Computed values

According to DFT-PBE, LaAlO₃ (space group Imma, #74) has a total energy with respect to the R3̄c structure of -0.02 meV atom⁻¹. According to DFT (r2SCAN), Al₂O₃ (space group R3m, #160) (remark: doubtful: it includes the strain energy of another functional's geometry) has a total energy with respect to the R3̄c structure of 109.7 meV atom⁻¹. At the SevenNet-l3i5+D3(BJ) (machine-learned potential) level, trigonal LiNbO₃ shows a total energy with respect to the R3̄c structure of -31.59 meV atom⁻¹. At the vdW-DF-cx level, LaGaO3 (space group Imma) shows a total energy with respect to the R3̄c structure of -0.43 meV atom⁻¹. At the DFT-PBE level, Sc2O3 (space group P-3m1) (remark: doubtful: it includes the strain energy of another functional's geometry) shows a total energy with respect to the R3̄c structure of 93.64 meV atom⁻¹.